Computed values

Formula  System  Functional  Remark  Result
Rh in place of one Ti atom in the top plane of the Si/Ti-terminated C54-TiSi2(131) surface  axes a < b < c  rev-vdW-DF2  this method missed its lab check on pure metals  formation energy of substitutional Rh on the Ti site (referenced to the elemental solids) -0.88 eV; solute segregation energy (zero at the corresponding site 4.6 Å deep, negative where this site is more stable) -1.29 eV
GaN, layered hexagonal, buckling suppressed by constraint, cation-site dopants Ca (16.7%) and Zr (16.7%)  on a wurtzite-phase (0001) template at +2% epitaxial strain, single quasirandom Ga32Ca8Zr8N48 supercell  HSE06 on r2SCAN+rVV10 geometries  this method missed its lab check  calculated Eg (counting any defect levels) 2.3 eV
non-crystalline HfO2 bearing 6.7 OH nm⁻², then with Cl in place of OH at 3.3 nm⁻²  recoil ejection of Hf from the surface, kick along the outward normal to Hf, 5 Hf-O and 2 Hf-Cl bonds to the surface, 3.39 Å below the highest atom, 1.19 nm² cell at 0 K  r2SCAN molecular dynamics  not checked against measurements; may be off, as the trajectory didn't conserve energy well; a learned potential made the glass  estimated outward translational kinetic energy of emitted HfCl2(OH)2 far from the surface, given a recoil of 15.57 eV 1.06 eV
amorphous Ga-Zn-O with Ga:Zn = 1:2  O atom (bonded to 4 Zn; 3.74 Å from the defect) at an O vacancy (charge +2; the missing O was bonded to 1 Ga and 3 Zn; nearest metals Ga at 2.1 Å, Zn at 2.3 Å, Zn at 2.4 Å, Zn at 2.5 Å and Zn at 3.2 Å)  r2SCAN  not checked against measurements; a learned potential made the glass; without the cell's charged background, about 0.2 eV higher per unit of positive charge; with the core hole its sign may differ  O 1s BE shift (initial state only) vs. mean O BE of the defect-free film 0.24 eV; change in the atom's initial-state O 1s binding energy on introducing the defect 0.23 eV